Calculated properties

Ga2S2Te (Cc), -3% uniaxial strain along [100]; HSE (remark: without LO-TO splitting); top optical phonon: 395 cm-1
Cu2GaBTe4 (I-4, tetragonal), under uniaxial strain of +1% in the [100] direction, other dimensions fixed; r²SCAN (remark: without LO-TO splitting); top optical phonon: 476 cm-1